Computed values

[r²SCAN] tetragonal Ti-Ni-Pt compound Ti2NiPt in No. 123: energy of formation = -0.7 eV per atom
[r²SCAN] monoclinic nickel indium antimonide (Ni8In2Sb) in No. 12: energy of formation = 0.0 eV per atom
[r²SCAN] tetragonal Fe5GeB2 in No. 140: energy of formation = -0.2 eV per atom
[r2SCAN+U] monoclinic Sr2CoSbO6 in No. 14: energy of formation = -2.3 eV per atom
[r²SCAN] Ni4Pt3Zn in Pmma: energy of formation = -0.2 eV per atom
[r²SCAN] orthorhombic Ta-Ni compound TaNi5 in No. 65: energy of formation = -0.2 eV per atom
[r²SCAN] orthorhombic K3(O2)2Cl in No. 71: energy of formation = -1.2 eV per atom
[r²SCAN] tetragonal Ti2Fe2Co2InGa in No. 115: energy of formation = -0.2 eV per atom
[r²SCAN] cubic Ra2PbTeO6 in No. 225: energy of formation = -2.1 eV per atom
[r2SCAN+U] orthorhombic lithium iron fluoride (Li6FeF8) in No. 71: energy of formation = -3.0 eV per atom
[r²SCAN] VCoAs in P21/m: energy of formation = -0.4 eV per atom
[r²SCAN] monoclinic Rh-Zn compound RhZn in No. 12: energy of formation = -0.4 eV per atom
[r²SCAN] orthorhombic Ca-Ag compound Ca2Ag3 in No. 64: energy of formation = -0.3 eV per atom
[r²SCAN] orthorhombic Na2Pb2(CO3)3 in No. 38: energy of formation = -1.6 eV per atom
[r²SCAN] tetragonal manganese nickel phosphide (Mn2NiP) in No. 82: energy of formation = -0.5 eV per atom
[r2SCAN+rVV10] C20H8S2 in P21/c: energy of formation = 0.1 eV per atom
[r²SCAN] hexagonal scandium cobalt carbide (ScCo2C) in No. 180: energy of formation = -0.2 eV per atom
[r²SCAN] hexagonal Ti6SiTe2 in No. 189: energy of formation = -0.6 eV per atom
[r²SCAN] monoclinic La-Ni-Sn compound La4NiSn2 in No. 11: energy of formation = -0.6 eV per atom
[r2SCAN+rVV10] hexagonal Zr2BrCl3 in No. 187: energy of formation = -1.9 eV per atom
[r²SCAN] monoclinic RbCdB3O6 in No. 15: energy of formation = -2.3 eV per atom
[r²SCAN] cubic Li6MgBr2Cl6 in No. 225: energy of formation = -2.0 eV per atom
[r2SCAN+U] tetragonal rubidium manganese fluoride (Rb3MnF7) in No. 127: energy of formation = -2.9 eV per atom
[r²SCAN] Hf3GeN in Cmcm: energy of formation = -1.2 eV per atom
[r²SCAN] monoclinic Mo-Cr-Pd compound Mo2CrPd8 in No. 12: energy of formation = -0.1 eV per atom
[r²SCAN] W2O3(PO4)2 in Pnnm: energy of formation = -2.3 eV per atom
[r²SCAN] tetragonal Sc-Zr-Al compound ScZr2Al in No. 139: energy of formation = -0.3 eV per atom
[r2SCAN+rVV10] triclinic C15H15ClN4O4 in No. 2: energy of formation = -0.1 eV per atom
[r2SCAN+U] trigonal barium chromium plutonium oxide (Ba3CrPu2O9) in No. 156: energy of formation = -3.1 eV per atom
[r²SCAN] tetragonal Ba-Sr-Ag compound BaSrAg in No. 107: energy of formation = -0.2 eV per atom
[r²SCAN] TaCoZn in Cmcm: energy of formation = -0.1 eV per atom
[r2SCAN+U] Li2SrUCl8 in Cmmm: energy of formation = -2.2 eV per atom